Simulation summary

Al3 B1 C3 (space group P63/mmc, hexagonal) by PBEsol → atomic volume 10 Å^3/atom